First-principles data

Calculations on Si-site Ir in β-SiC (q = +1, without phonon-carrier scattering) with r²SCAN + T-matrix and Boltzmann transport (remark: this method missed its lab check on dopants that give free carriers; the defect's scattering is probably a little low) yield a lattice thermal conductivity (LTC) with 1 × 10^17 defects/cm^3 at T = 300 K of 499 W/m-K, a lattice thermal conductivity at 300 K for a defect concentration of 1 × 10¹⁸ cm⁻³ of 470 W/m-K, a phonon thermal conductivity at 300 K and a defect density of 1 × 10¹⁹ cm⁻³ of 371 W/m-K and a lattice thermal conductivity at 300 K for a defect concentration of 1 × 10²⁰ cm⁻³ of 175 W/m-K.
With r²SCAN + T-matrix and Boltzmann transport, we obtain for Ta on Al's site in wurtzite AlN (P63mc) (charge +2, no free-carrier scattering, 1e20 defects/cm³) (remark: this method missed its lab check on dopants that give free carriers; the defect's scattering is probably a little low) a κL (⊥ c, 300 K) of 103 W/m-K and a lattice thermal conductivity along the c axis at 300 K of 106 W/m-K.
With PBEsol (partly with r²SCAN force constants) + T-matrix and Boltzmann transport, we obtain for In-site Ge in GaInZnO4 (R3m, rhombohedral) (ordered cell, q = +1, no phonon-electron scattering, n_def = 1e20 cm⁻³, isotropic average) (remark: the same calculation in r2SCAN missed its lab check on dopants that give free carriers; the real, disordered material conducts heat much less well) a lattice thermal conductivity κL at 300 K in the mass-only approximation for defect scattering of 22.7 W/m-K.
With r²SCAN + T-matrix and Boltzmann transport, we obtain for Al-site K in α-Al2O3 (R-3c, rhombohedral) (charge state -2, off-center K, free-carrier scattering neglected, defect concentration 1×10²⁰ cm⁻³, directionally averaged) (remark: this method missed its lab check on dopants that give free carriers; the defect's scattering is probably a little low) a phonon thermal conductivity at 300 K with mean free paths limited to 20 nm by boundary scattering of 10.4 W/m-K, a phonon thermal conductivity at 300 K with mean free paths limited to 100 nm by boundary scattering of 16.4 W/m-K and a phonon thermal conductivity at 300 K with mean free paths limited to 1000 nm by boundary scattering of 24.3 W/m-K.
With PBEsol (partly with r²SCAN force constants) + T-matrix and Boltzmann transport, we obtain for substitutional As in cubic diamond (C) (charge state +1, free-carrier scattering neglected, defect concentration 1 × 10²⁰ cm⁻³) (remark: the same calculation in r2SCAN missed its lab check on dopants that give free carriers; from a small supercell, whose images affect the defect strongly) a phonon thermal conductivity at 300 K with mean free paths limited to 20 nm by boundary scattering of 64.9 W/m-K, a phonon thermal conductivity at 300 K with mean free paths limited to 100 nm by boundary scattering of 176 W/m-K and a phonon thermal conductivity at 300 K with mean free paths limited to 1000 nm by boundary scattering of 332 W/m-K.